Formula; System; Theory; Remark; ⁷¹Ga quadrupolar coupling constant C_Q [MHz]
InGaZnO4 quenched into the amorphous state at 3 K ps⁻¹; Ga atom (bonded to 4 O at 1.83 to 1.89 Å), defect-free, melt-quenched sample 2; r²SCAN with semicore states; "such values missed their lab check; a learned potential made the glass"; -6.9